DFT results

* tungsten silicide in I4/mmm, Ni impurity, Δμ<sub>i</sub> ≤ 0 and vacancy E<sub>f</sub> ≥ 0 as the only bounds on the rich limits, no limits from other compounds: PBEsol on r2SCAN geometries (remark: the same calculation in r2SCAN missed its lab check; may not be converged with the cell's size; this route is in doubt) Q (V_W mechanism, equilibrium, W-rich, from the most stable site) 10.73 eV, Q (V_Si mechanism, equilibrium, W-rich, from the most stable site) 2.56 eV, Q (V_W mechanism, equilibrium, Si-rich, from the most stable site) 8.20 eV, Q (V_Si mechanism, equilibrium, Si-rich, from the most stable site) 4.05 eV
* tungsten monocarbide in P-6m2, Mo impurity, Δμ<sub>i</sub> ≤ 0 and vacancy E<sub>f</sub> ≥ 0 as the only bounds on the rich limits, no limits from other compounds: optB86b-vdW on r2SCAN geometries (remark: the same calculation in r2SCAN missed its lab check) Q (V_W mechanism, equilibrium, W-rich, from the most stable site) 10.45 eV, Q (V_W mechanism, equilibrium, C-rich, from the most stable site) 9.95 eV